Q: What does r2SCAN meta-GGA give for Pd_{W} in monoclinic WO3 (P2_1/c)?
A: The Bader charge of the Pd atom (defect charge +2) is 1.67 e, the Bader charge of the Pd atom (defect charge +1) is 1.63 e, the Bader charge of the Pd atom (defect charge -1) is 1.76 e, the Bader charge of the Pd atom (defect charge -2) is 1.74 e and the Bader charge of the Pd atom (defect charge -3) is 1.54 e.

Q: What does r²SCAN+rVV10 give for Pd_{i} in GaSb?
A: The Bader charge of the Pd atom (defect charge 0) is -0.41 e.